Q: What does r²SCAN give for Pd2Zr (#139)?
A: The cell volume per atom is 17.2 Å^3/atom.

Q: What does r²SCAN give for the (011) surface of Tl3AsSe4 (Pnma)?
A: The surface formation energy is 0.15 J/m2.

Task: estimate the HSE06, on the structure from r2SCAN result for Gd3In5O12 (#230).
Answer: ε_∞ (HSE06) 3.98

Task: estimate the r²SCAN result for Co3Ni7 (#12).
Answer: mass per unit volume 9.21 g/cm3, formation energy ΔE_cp relative to the most competing phases 18 meV/atom, cohesive energy 4.67 eV atom⁻¹ and total density of states (TDOS) at E_F 0.89 per eV per atom